r2SCAN run on orthorhombic tantalum(V) oxide (Cmmm, #65) finished: maximum distance from O to its first-shell neighbors = 2.205 Å